DFT results

With r2SCAN-D4/SMD//B3LYP-D4 with no outer waters and a literature proton hydration energy, we obtain for the aqueous half-reaction [Cu(NO3)3(H2O)2]⁻ + e⁻ ⇌ [Cu(NO3)3]²⁻ + 2 H2O (ligand, in any protonation state: nitrate) (remark: the same calculation in ωB97M-V/SMD missed its lab check; the method's mean absolute error on like measurements is 0.26 V) a standard reduction potential vs SHE of 0.06 V. With r2SCAN-D4/SMD//B3LYP-D4 with no outer waters and a literature proton hydration energy, we obtain for the cathodic half-reaction [Mn(NH3)5(H2O)]³⁺ + e⁻ → [Mn(NH3)5(H2O)]²⁺ in aqueous medium (remark: the same calculation in ωB97M-V/SMD missed its lab check; the method's mean absolute error on like measurements is 0.26 V) a standard reduction potential vs SHE of 0.56 V. Calculations on the aqueous half-reaction [Cu(NH3)4(H2O)]³⁺ + H2O + e⁻ ⇌ [Cu(NH3)4(H2O)2]²⁺ with ωB97M-V/C-PCM//B3LYP-D4 with no outer waters and a literature proton hydration energy (remark: the same calculation in ωB97M-V/SMD missed its lab check) yield a standard reduction potential vs SHE of 2.96 V. Calculations on the aqueous half-reaction [VO2F(OH)]⁻ + H2O + e⁻ ⇌ [VOF(OH)3]²⁻ with ωB97M-V/C-PCM//B3LYP-D4 with no outer waters and a literature proton hydration energy (remark: the same calculation in ωB97M-V/SMD missed its lab check) yield a standard reduction potential vs SHE of -0.48 V. Calculations on the aqueous [TiF3(H2O)3]⁺/[TiF3(H2O)3] redox couple with ωB97M-V/SMD//B3LYP-D4 with no outer waters and a literature proton hydration energy (remark: this method missed its lab check; the method's mean absolute error on like measurements is 0.49 V) yield a standard reduction potential vs SHE of 0.37 V. With PBE0-D3(BJ)/SMD//B3LYP-D4 with 12 explicit outer waters, we obtain for the aqueous half-reaction [Cu(C2H6O2)(H2O)5]²⁺ + e⁻ ⇌ [Cu(C2H6O2)(H2O)2]⁺ + 3 H2O (ligand, in any protonation state: ethylene glycol) (remark: the method's mean absolute error on like measurements is 0.19 V; a species often fell apart among outer waters) a standard reduction potential vs SHE of 0.40 V. With ωB97M-V/SMD//B3LYP-D4 with no outer waters and a literature proton hydration energy, we obtain for the aqueous [VOF(OH)(H2O)3]⁺/[VOF(OH)(H2O)3] redox couple (remark: this method missed its lab check; the method's mean absolute error on like measurements is 0.49 V) a standard reduction potential vs SHE of 1.29 V. Calculations on the aqueous half-reaction [TeO2F3(OH)]²⁻ + 2 H⁺ + 2 e⁻ → [TeOF3(OH)]²⁻ + H2O with PBE0-D3(BJ)/SMD//B3LYP-D4 with no outer waters (remark: the same calculation in ωB97M-V/SMD missed its lab check; the method's mean absolute error on like measurements is 0.38 V) yield a standard reduction potential vs SHE of 1.04 V. Calculations on the one-electron reduction of aqueous [Cu(C4H5NO4)(H2O)2] to [Cu(C4H5NO4)(H2O)]⁻ and H2O (ligand, in any protonation state: L-aspartate) with ωB97M-V/SMD//B3LYP-D4 with no outer waters and a literature proton hydration energy (remark: this method missed its lab check; the method's mean absolute error on like measurements is 0.49 V) yield a standard reduction potential vs SHE of 0.22 V. Calculations on the couple [MoO2Cl2(OH)(H2O)]⁻(aq)/[MoOCl2(OH)3]²⁻(aq) with r2SCAN-D4/SMD//B3LYP-D4 with 12 explicit outer waters (remark: the method's mean absolute error on like measurements is 0.30 V) yield a standard reduction potential vs SHE of -0.26 V. With PBE0-D3(BJ)/SMD//B3LYP-D4 with 12 explicit outer waters, we obtain for the aqueous half-reaction [Sn(C6H4O2)(OH)3(H2O)]⁻ + 2 H⁺ + 2 e⁻ ⇌ [Sn(C6H4O2)(OH)]⁻ + 3 H2O (ligand, in any protonation state: catecholate) (remark: the method's mean absolute error on like measurements is 0.19 V) a standard reduction potential vs SHE of 0.15 V. With r2SCAN-D4/SMD//B3LYP-D4 with no outer waters, we obtain for the aqueous half-reaction [VOF(OH)2] + 2 H2O + H⁺ + e⁻ ⇌ [VOF(OH)(H2O)3] (remark: the same calculation in ωB97M-V/SMD missed its lab check; the method's mean absolute error on like measurements is 0.26 V) a standard reduction potential vs SHE of -0.05 V. Calculations on the [WOF(OH)3]⁻ + H2O + H⁺ + e⁻ ⇌ [WF(OH)4(H2O)]⁻ couple in water with PBE0-D3(BJ)/SMD//B3LYP-D4 with no outer waters (remark: the same calculation in ωB97M-V/SMD missed its lab check; the method's mean absolute error on like measurements is 0.38 V) yield a standard reduction potential vs SHE of -1.32 V. With PBE0-D3(BJ)/SMD//B3LYP-D4 with 12 explicit outer waters, we obtain for the aqueous half-reaction [WOCl2(OH)(H2O)2] + e⁻ ⇌ [WCl2(OH)3(H2O)]⁻ (remark: the method's mean absolute error on like measurements is 0.19 V) a standard reduction potential vs SHE of -0.80 V. Calculations on the aqueous half-reaction [SbOF4(OH)]²⁻ + 2 H⁺ + 2 e⁻ → [SbF4(OH)]²⁻ + H2O with LC-ωPBE-D3(BJ)/SMD//B3LYP-D4 with no outer waters (remark: the same calculation in ωB97M-V/SMD missed its lab check; the method's mean absolute error on like measurements is 0.44 V) yield a standard reduction potential vs SHE of 0.52 V. With PBE0-D3(BJ)/SMD//B3LYP-D4 with 12 explicit outer waters, we obtain for the aqueous half-reaction [Ce(C2O4)(H2O)6]²⁺ + H2O + e⁻ ⇌ [Ce(C2O4)(H2O)7]⁺ (ligand, in any protonation state: oxalate) (remark: the method's mean absolute error on like measurements is 0.19 V) a standard reduction potential vs SHE of 1.71 V. Calculations on the aqueous half-reaction [V(NH3)(H2O)5]³⁺ + e⁻ ⇌ [V(NH3)(H2O)5]²⁺ with ωB97M-V/SMD//B3LYP-D4 with no outer waters and a literature proton hydration energy (remark: this method missed its lab check; the method's mean absolute error on like measurements is 0.49 V) yield a standard reduction potential vs SHE of 0.66 V. Calculations on aqueous [GeF(OH)3(H2O)] + 2 e⁻ ⇌ [GeOF(OH)]²⁻ + 2 H2O with r2SCAN-D4/SMD//B3LYP-D4 with 12 explicit outer waters (remark: the method's mean absolute error on like measurements is 0.30 V) yield a standard reduction potential vs SHE of -0.86 V. With r2SCAN-D4/SMD//B3LYP-D4 with no outer waters and a literature proton hydration energy, we obtain for the aqueous half-reaction [Cu(HO2)(H2O)5]²⁺ + e⁻ ⇌ [Cu(HO2)(H2O)4]⁺ + H2O (ligand, in any protonation state: peroxide) (remark: the same calculation in ωB97M-V/SMD missed its lab check; the method's mean absolute error on like measurements is 0.26 V; a ligand is largely a radical, so the oxidation state is only formal) a standard reduction potential vs SHE of 1.52 V. With LC-ωPBE-D3(BJ)/SMD//B3LYP-D4 with no outer waters and a literature proton hydration energy, we obtain for the aqueous half-reaction [GeCl(OH)3] + 2 e⁻ ⇌ [GeOCl(OH)]²⁻ + H2O (remark: the same calculation in ωB97M-V/SMD missed its lab check; the method's mean absolute error on like measurements is 0.44 V) a standard reduction potential vs SHE of -1.23 V. Calculations on the aqueous half-reaction [Cu(C3H5O3)(H2O)4]⁺ + e⁻ ⇌ [Cu(C3H5O3)(H2O)2] + 2 H2O (ligand, in any protonation state: L-lactate) with PBE0-D3(BJ)/SMD//B3LYP-D4 with no outer waters and a literature proton hydration energy (remark: the same calculation in ωB97M-V/SMD missed its lab check; the method's mean absolute error on like measurements is 0.38 V) yield a standard reduction potential vs SHE of 0.39 V. Calculations on the aqueous half-reaction [VO2F2]⁻ + H2O + e⁻ ⇌ [VOF2(OH)2]²⁻ with r2SCAN-D4/SMD//B3LYP-D4 with no outer waters and a literature proton hydration energy (remark: the same calculation in ωB97M-V/SMD missed its lab check; the method's mean absolute error on like measurements is 0.26 V) yield a standard reduction potential vs SHE of -0.73 V. With ωB97M-V/SMD//B3LYP-D4 with 12 explicit outer waters, we obtain for the aqueous half-reaction [TiCl4(H2O)2] + e⁻ ⇌ [TiCl4(H2O)2]⁻ (remark: the method's mean absolute error on like measurements is 0.19 V) a standard reduction potential vs SHE of 0.72 V. With ωB97M-V/SMD//B3LYP-D4 with 12 explicit outer waters, we obtain for the cathodic half-reaction [Ni(NH3)5(H2O)]³⁺ + e⁻ → [Ni(NH3)5(H2O)]²⁺ in aqueous medium (remark: the method's mean absolute error on like measurements is 0.19 V) a standard reduction potential vs SHE of 1.65 V. With r2SCAN-D4/SMD//B3LYP-D4 with 12 explicit outer waters, we obtain for the aqueous reduction half-cell reaction [TiCl(OH)3(H2O)2] + H⁺ + e⁻ ⇌ [TiCl(OH)2(H2O)3] (remark: the method's mean absolute error on like measurements is 0.30 V) a standard reduction potential vs SHE of -0.58 V. Calculations on the aqueous [WF4(OH)(H2O)]⁰/⁻ redox couple with PBE0-D3(BJ)/SMD//B3LYP-D4 with no outer waters and a literature proton hydration energy (remark: the same calculation in ωB97M-V/SMD missed its lab check; the method's mean absolute error on like measurements is 0.38 V) yield a standard reduction potential vs SHE of -0.47 V. Calculations on the coupled transfer of 2 e⁻ and 2 H⁺ to the [TeOF(OH)4]⁻ anion in water to form [TeOF(OH)2]⁻ plus 2 H2O with ωB97M-V/SMD//B3LYP-D4 with 12 explicit outer waters (remark: the method's mean absolute error on like measurements is 0.19 V; a species may have a lower form) yield a standard reduction potential vs SHE of 1.01 V. With ωB97M-V/C-PCM//B3LYP-D4 with no outer waters and a literature proton hydration energy, we obtain for the one-electron reduction of aqueous [CeF4(H2O)4] to [CeF4(H2O)3]⁻ and H2O (remark: the same calculation in ωB97M-V/SMD missed its lab check) a standard reduction potential vs SHE of 0.46 V. With r2SCAN-D4/SMD//B3LYP-D4 with no outer waters and a literature proton hydration energy, we obtain for the aqueous [Ru(C6H5O7)(H2O)3]⁰/⁻ redox couple (ligand, in any protonation state: citrate) (remark: the same calculation in ωB97M-V/SMD missed its lab check; the method's mean absolute error on like measurements is 0.26 V) a standard reduction potential vs SHE of -0.65 V. Calculations on the aqueous half-reaction [WO2F2(OH)2]²⁻ + H⁺ + e⁻ ⇌ [WOF2(OH)3]²⁻ with ωB97M-V/SMD//B3LYP-D4 with no outer waters (remark: this method missed its lab check; the method's mean absolute error on like measurements is 0.49 V) yield a standard reduction potential vs SHE of -0.49 V.